First-principles data

Calculations on cubic ZrO2 (Fm-3m) with WC (remark: doubtful: it includes the strain energy of another functional's geometry) yield a relative energy vs. the Pca21 polymorph of 29.32 meV/atom.